First-principles data

Crystal & Symmetry & Case & Method & Result \\
\hline
InH2F & P4/mmm, no. 123 & (001) in-plane biaxial strain of -1.5% & PET-MAD-S 1.6 (machine-learned potential) & strain energy 3.383 meV atom⁻¹; mean in-plane stress σ∥ (positive = tensile) -2.514 GPa \\
Nb3TaO8 & Pmmm, no. 47 & - & MACE-MPA-0 (machine-learned potential) & frequency of the lowest Γ-point optical mode (negative values denote imaginary frequencies) 52.02 1/cm \\